Simulation summary

monoclinic KTi₃Cl₆ [#12] by r²SCAN+rVV10 (remark: the magnetic order is undecided) -> magnetic moment 0.0 μB/atom
orthorhombic HgO [#63] by r²SCAN+rVV10 -> magnetic moment 0.0 μB/atom